Within r²SCAN, yttrium palladium silicide (Y$_3$Pd$_2$Si$_3$) in Cmcm is found to have a magnetization M of 0.00 μ_B/atom.